Computed values

| crystal | symmetry | method | Reuss-averaged bulk modulus at 300 K (PBEsol) [GPa] |
|---|---|---|---|
| CoMg | Fd-3m | PBEsol, Reuss's bound at 300 K | 77.4 |